Simulation summary

With SevenNet-l3i5 (machine-learned potential), we obtain for Ba$_{2}$CoIr$_{3}$Cu$_{2}$ (space group Pm) an incompressibility of 82 GPa.
With GGA-PBEsol, we obtain for BaPt3Cu2 (space group P6/mmm) an incompressibility of 147 GPa.
Calculations on Cs$_{2}$SrZn$_{2}$Se$_{3}$S (space group Cm) with GGA-PBEsol yield an incompressibility of 24 GPa.
Calculations on Ta$_{3}$MoSnP$_{3}$ (space group Amm2) with GGA-PBEsol yield an incompressibility of 185 GPa.
With SevenNet-l3i5 (machine-learned potential), we obtain for Ca3GaN (space group Pm-3m) an incompressibility of 54 GPa.
Calculations on Ba$_{2}$CaB$_{2}$SeS$_{5}$ (space group Cm) with GGA-PBEsol yield an incompressibility of 43 GPa.
Calculations on ZnPtSb (space group F-43m) with PET-MAD-S 1.6 (machine-learned potential) yield an incompressibility of 100 GPa.
With GGA-PBEsol, we obtain for Ba$_{2}$NiSbO$_{6}$ (space group Fm-3m) an incompressibility of 151 GPa.
With GGA-PBEsol, we obtain for Ga$_{3}$Al$_{3}$P$_{2}$Bi$_{4}$ (space group P3m1) an incompressibility of 50 GPa.
With HSE, we obtain for HfTaB$_{4}$ (space group Pmmm) an incompressibility of 291 GPa.
Calculations on NaCdPS$_{4}$ (space group I-4) with GGA-PBEsol yield an incompressibility of 25 GPa.
Calculations on face-centered cubic platinum with r²SCAN yield an incompressibility of 274 GPa. Experimentally, Pt (Fm-3m) has a bulk modulus of 280 GPa (polycrystal, annealed, commercial purity).